First-principles data

| Formula | Space group | System | Theory | Remark | Result |
|---|---|---|---|---|---|
| AlIn2Sb3(010) surface | No. 44 | 20.3 Å film | vdW-DF3-opt2 | - | CBM depth below vacuum 4.24 eV |
| NiCo5B2 | No. 5 | - | r2SCAN | doubtful: the cell's symmetry or starting geometry may have kept it from a lower structure | formation energy per atom -0.13 eV atom⁻¹ |